{"compound": "hydroxylated m-HfO2(-111) slab with 2.3 singly coordinated and 2.3 bridge-bonded OH groups per nm² of surface", "system": "Ge atom (in Cl3Ge; bonded to 3 Cl, and to 3 O of the surface) of reacted GeCl4 (split into Cl3Ge (on Hf and O) and Cl (on Hf)), adsorbed at a surface density of 0.76 × 10¹⁴ per cm²", "method": "r²SCAN+rVV10", "remark": "other products may be lower", "shortest Ge–Cl bond length [Å]": 2.18, "d_max(Ge–Cl) [Å]": 2.37, "length of the shortest bond from germanium to surface oxygen [Å]": 1.82, "max. Ge-O bond length (adsorbate-substrate) [Å]": 2.03, "vertical offset Δz from the highest non-H atom of the pre-adsorption surface [Å]": 0.1}